rev-vdW-DF2//r²SCAN+rVV10 predicts that the reaction MoO2Cl2 → MoO2Cl* + Cl* at a full inhibitor layer of butanethiol (bound by BuSH + OH* → C4H9S* + H2O; 3.8 per nm²), less one molecule per cell, on hydroxylated monoclinic HfO2(-111) slab with a terminal OH density of 2.3 nm⁻² and a bridging OH density of 2.3 nm⁻² (1.31 nm² of surface per supercell) (remark: not checked against measurements; in the adsorbed product the ligand only bridges to the surface) has a reaction energy with the products still adsorbed, referenced to the separated reactants of -1.55 eV.